Computed values

Calculations on monoclinic Au1 Bi3 O6 in P2/m with r2SCAN (remark: doubtful) yield a hole eff. mass (directional harmonic avg.) of 1.624 m_e.
With r²SCAN+rVV10, we obtain for triclinic C20H16Br2 in P-1 (+1.6% biaxial strain in the (001) plane) (remark: doubtful) a hole eff. mass (directional harmonic avg.) of 5.247 m_e.